amorphous Si3N4 with 4.3×10¹⁴ cm⁻² NH2 and 4.3×10¹⁴ cm⁻² NH, bis(cyclopentadienyl)ruthenium adsorbed on a full inhibitor layer of acetylacetone (enol) (bound by Hacac + NH2* → C5H7O2* + NH3; 3.4 per nm²), less one molecule per cell,, lateral cell area: 1.16 nm²; transition-state theory on optB88-vdW//r²SCAN+rVV10 (remark: not checked against measurements; one patch of a glass that a learned potential made; the slab has a lower form; with estimated vibrations); Arrhenius activation energy of molecular desorption at 250 °C 0.79 eV; decadic logarithm of the molecular desorption rate constant in s⁻¹ at 150 °C 6.9; decadic logarithm of the molecular desorption rate constant in s⁻¹ at 250 °C 8.7; decadic logarithm of the molecular desorption rate constant in s⁻¹ at 350 °C 9.9
bare TiN(100), TiCl4 adsorbed, 1.16 nm² cell; transition-state theory on rev-vdW-DF2//r²SCAN+rVV10 (remark: not checked against measurements); Arrhenius activation energy of molecular desorption at 250 °C 3.73 eV; decadic logarithm of the molecular desorption rate constant in s⁻¹ at 150 °C -25.9; decadic logarithm of the molecular desorption rate constant in s⁻¹ at 250 °C -17.4; decadic logarithm of the molecular desorption rate constant in s⁻¹ at 350 °C -11.7; decadic logarithm of the molecular desorption rate constant in s⁻¹ at 450 °C -7.5
OH-terminated amorphous Al2O3 (7.2 OH nm⁻²), tricarbonyl(cycloheptatriene)molybdenum adsorbed on a full inhibitor layer of acetic acid (bound by AcOH + OH* → C2H3O2* + H2O; 5.4 per nm²), less one molecule per cell,, lateral cell area: 1.11 nm²; transition-state theory on HSE06-D3(BJ)//r²SCAN+rVV10 (remark: not checked against measurements; one patch of a glass that a learned potential made; the reference layer relaxed to a lower form; the slab has a lower form; with estimated vibrations); Arrhenius activation energy of molecular desorption at 250 °C 0.80 eV; decadic logarithm of the molecular desorption rate constant in s⁻¹ at 150 °C 8.4; decadic logarithm of the molecular desorption rate constant in s⁻¹ at 250 °C 10.2; decadic logarithm of the molecular desorption rate constant in s⁻¹ at 350 °C 11.4
amorphous TiO2 with 4.1 OH per nm², bis(ethylcyclopentadienyl)ruthenium adsorbed on a full inhibitor layer of trimethoxy(propyl)silane (bound by Si(nPr)(OMe)3 + H* → SiC5H13O2* + CH4O; 2.0 per nm²), less one molecule per cell,, 1.46 nm² cell; transition-state theory on r²SCAN+rVV10 (remark: not checked against measurements; one patch of a glass that a learned potential made; with estimated vibrations); Arrhenius activation energy of molecular desorption at 250 °C 0.83 eV; log10(ν_des / s⁻¹) for desorption of the intact molecule at 250 °C 18.2; decadic logarithm of the molecular desorption rate constant in s⁻¹ at 150 °C 8.3; decadic logarithm of the molecular desorption rate constant in s⁻¹ at 250 °C 10.3; decadic logarithm of the molecular desorption rate constant in s⁻¹ at 350 °C 11.5
bare Mo(110), tricarbonyl(2,3-dimethylbutadiene)ruthenium adsorbed, 1.12 nm² cell; transition-state theory on optB88-vdW//r²SCAN+rVV10 (remark: not checked against measurements); Arrhenius activation energy of molecular desorption at 250 °C 4.86 eV; decadic logarithm of the molecular desorption rate constant in s⁻¹ at 150 °C -36.4; decadic logarithm of the molecular desorption rate constant in s⁻¹ at 250 °C -25.3; decadic logarithm of the molecular desorption rate constant in s⁻¹ at 350 °C -17.8; decadic logarithm of the molecular desorption rate constant in s⁻¹ at 450 °C -12.4
bare W(110), (cyclopentadienyl)tris(dimethylamido)hafnium adsorbed on a full inhibitor layer of trimethylamine (bound by NMe3 → C3H8N* + ½ H2; 3.4 per nm²), less one molecule per cell,, 1.48 nm² cell; transition-state theory on r²SCAN+rVV10 (remark: not checked against measurements; with estimated vibrations); Arrhenius activation energy of molecular desorption at 250 °C 0.96 eV; log10(ν_des / s⁻¹) for desorption of the intact molecule at 250 °C 19.1; decadic logarithm of the molecular desorption rate constant in s⁻¹ at 150 °C 7.6; decadic logarithm of the molecular desorption rate constant in s⁻¹ at 250 °C 9.8; decadic logarithm of the molecular desorption rate constant in s⁻¹ at 350 °C 11.3
clean Ru(0001) surface, tetraisopropoxohafnium adsorbed on a full inhibitor layer of butanethiol (bound by BuSH → C4H9S* + ½ H2; 5.7 per nm²), less one molecule per cell,, lateral cell area: 1.57 nm²; transition-state theory on optB88-vdW//r²SCAN+rVV10 (remark: not checked against measurements; with estimated vibrations); Arrhenius activation energy of molecular desorption at 250 °C 1.26 eV; decadic logarithm of the molecular desorption rate constant in s⁻¹ at 150 °C 4.8; decadic logarithm of the molecular desorption rate constant in s⁻¹ at 250 °C 7.7; decadic logarithm of the molecular desorption rate constant in s⁻¹ at 350 °C 9.6
OH-terminated amorphous SiO2 (4.1 OH nm⁻²), (tert-butyl)phosphine adsorbed, lateral cell area: 1.45 nm²; transition-state theory on rev-vdW-DF2//r²SCAN+rVV10 (remark: not checked against measurements; one patch of a glass that a learned potential made; the slab has a lower form); Arrhenius activation energy of molecular desorption at 250 °C 0.69 eV; decadic logarithm of the molecular desorption rate constant in s⁻¹ at 150 °C 8.5; decadic logarithm of the molecular desorption rate constant in s⁻¹ at 250 °C 10.0; decadic logarithm of the molecular desorption rate constant in s⁻¹ at 350 °C 11.1; decadic logarithm of the molecular desorption rate constant in s⁻¹ at 450 °C 11.8